DFT results

Within r2SCAN+rVV10, ClF$_{3}$ on mono-Cl-terminated Si(100)-(2×1), both dimer atoms carrying one Cl each (coverage 0.85 per nm², reacted: split into Cl (on Si) and 3 × F (on Si), 3 Cl-F bonds opened) (remark: not checked against measurements; other products may be lower) is found to have an energy of reactive adsorption from the gas phase, negative for exothermic adsorption of -10.55 eV.